Crystal & Case & Method & Transition-state interatomic distance of the As–Ge bond made in the reaction [Å] & Transition-state interatomic distance of the H–Ge bond made in the reaction [Å] & d(As–H) at the TS (bond cleaved) [Å] & Lower limit of the transition-state imaginary frequency [1/cm] \\
\hline
clean strained-Ge (001) surface (2×1, −1.5% in-plane strain) & reaction AsH3(g) → AsH2* + H* (dissociative adsorption) at the two atoms of one dimer (bare Ge and bare Ge), slab model with a 2.48 nm² lateral cell & r2SCAN+rVV10 & 2.47 & 2.00 & 1.70 & 849 \\